Simulation summary

At the PBEsol level, the (100) surface of Ti3Se (I-4) (10.1 Å film) shows a surface energy per unit area of 1.95 J/m².
At the r²SCAN level, neutral Mo on the Nb site (site 1 of 2) in MoNb2S8V (Pmm2, orthorhombic) (supercell size: 24 atoms) shows a D(E) averaged from about 0.4 eV below to about 0.4 eV above E_F of 0.269 states/eV per atom, an electron spin polarization in an energy window around E_F of -22.42 %, a net μ_spin per cell of 3.86 μB and a largest atomic spin magnetic moment of 1.230 μB.
At the PBEsol level, a neutral Rh-site vacancy in Au2Ba5Rh (Pbam, orthorhombic) (relative to the pure elements, supercell of 32 atoms) shows an E_form of 0.74 eV.
According to r2SCAN+rVV10, Mg2PdSn2 (101) (I4_1/amd, tetragonal) (film thickness 9.1 Å) has a calculated band gap of 0.00 eV.
At the HSE06 level, P substituting for O in CaSc2O4 (I41/amd) (1 in 16) shows a calculated maximum bandgap in the neighbourhood of the Fermi energy of 2.240 eV, a calculated HOMO-LUMO gap of 0.000 eV, a net μ_spin per cell of 1 μB and a largest atomic spin magnetic moment of 0.344 μB.
At the WC level, As2Ga5N2P (11-20) (R3m, rhombohedral) (film thickness 5.5 Å) (remark: doubtful: the cell's symmetry or starting geometry may have kept it from a lower structure) shows a conduction band minimum below the vacuum level of 4.49 eV.
At the r²SCAN level, S substituting for P in Ti8C3P2N3 (P-3m1) (25% S) shows a lattice constant a of 3.097 Å, a unit-cell edge length c of 21.22 Å, a mean distance between the dopant and its 6 nearest neighbours of 2.486 Å and a volumetric strain based on volume per atom of -0.082 %.
At the PBEsol level, a neutral Fe-site vacancy in iron orthovanadate (FeVO4) (Imma, orthorhombic) (supercell size: 24 atoms) (remark: doubtful: the moment doesn't fit the electron count, so bands are partly filled on this k-mesh) shows a net μ_spin per cell of 4.356 μB and a largest atomic spin magnetic moment of 2.362 μB.
According to HSE06, a substitutional Te impurity at the Sn site in O4Sn2Ti (P4_2/mbc, tetragonal) (1/8 substitution) has a lattice constant a of 8.695 Å, a unit-cell edge length c of 5.860 Å, a mean distance between the dopant and its 3 nearest neighbours of 2.254 Å and a volumetric strain based on volume per atom of 2.663 %.
According to r2SCAN+rVV10, a substitutional Co impurity at the Ag site in chalcopyrite silver selenogallate (I-42d, tetragonal) (1/8 substitution) has a net μ_spin per cell of 2.074 μB and a largest atomic spin magnetic moment of 1.997 μB.
According to HSE06, BiCuO3 (100) (Pnma, orthorhombic) (film thickness 9.9 Å) (remark: doubtful: it includes the strain energy of another functional's geometry) has a surface energy per unit area of 0.41 J/m².
At the HSE06 level, a substitutional Se impurity at the Sb site (site 2 of 2) in AsB6P3Sb2 (Cm, monoclinic) (1/12 substitution) (remark: doubtful) shows a net μ_spin per cell of 0.500 μB and a largest atomic spin magnetic moment of 0.130 μB.
At the AM05 level, a neutral Si-site vacancy (next to 2 Ge, 1 Si and 1 Sn) in ordered Si0.5Ge0.375Sn0.125 (Amm2, orthorhombic) (relative to the pure elements, supercell of 32 atoms) (remark: doubtful: it includes the strain energy of another functional's geometry) shows an E_form of 1.11 eV.
At the BEEF-vdW level, a substitutional Zn impurity at the Si site in Al2Fe3Si (P-3m1, trigonal) (1/9 substitution) shows a D(E) averaged from about 0.4 eV below to about 0.4 eV above E_F of 0.792 states/eV per atom, an electron spin polarization in an energy window around E_F of -38.47 %, a net μ_spin per cell of 11.67 μB and a largest atomic spin magnetic moment of 1.308 μB.
According to HSE06, a neutral Li interstitial in Li2TlMnBr6 (P-1) (30-atom cell) has a calculated maximum bandgap in the neighbourhood of the Fermi energy of 2.442 eV, a calculated HOMO-LUMO gap of 0.179 eV, a net μ_spin per cell of 13 μB and a largest atomic spin magnetic moment of 4.592 μB.
According to HSE06, AuGe2In3Sr3 (10-10) (P-62m, hexagonal) (film thickness 13.0 Å) has a D(E) averaged from about 0.2 eV below to about 0.2 eV above E_F of 0.335 states/eV per atom.
At the HSE06 level, a substitutional Tl impurity at the Cd site in AgCdCuS4Si (I-4, tetragonal) (1/4 substitution) (remark: doubtful: it includes the strain energy of another functional's geometry) shows a ΔE_sub of 1.58 eV.
At the WC level, the (100) surface of La3CoBi (I4/mcm) (7.4 Å film) (remark: doubtful) shows a D(E) averaged from about 0.2 eV below to about 0.2 eV above E_F of 0.780 states/eV per atom.
According to HISS, the (010) surface of Tl2PdClBr3 (Amm2) (20.2 Å film) has a conduction band minimum below the vacuum level of 3.49 eV.
According to rVV10, a neutral Mo vacancy (8-fold site) in WMoSTe3 (Pm) (24-atom cell) has a D(E) averaged from about 0.4 eV below to about 0.4 eV above E_F of 0.520 states/eV per atom.
At the HSEsol level, AuLa2Si2Zn (11-20) (P-6m2, hexagonal) (film thickness 10.6 Å) shows a work function φ of 3.65 eV.
According to r2SCAN+SOC, AgAl3Cu (10-10) (P-3m1, trigonal) (film thickness 11.0 Å) (remark: doubtful) has a D(E) averaged from about 0.2 eV below to about 0.2 eV above E_F of 0.359 states/eV per atom.
At the PBEsol level, a (10-10)-cut slab of Al3CoNb2 (~13 Å thick, indexed on the ordered crystal's axes) shows a calculated band gap of 0.00 eV.
At the MACE-MPA-0 (machine-learned potential) level, lutetium oxyselenide (Lu2O2Se) (P6_3/mmc, hexagonal) shows a formation enthalpy of -3.26 eV per atom.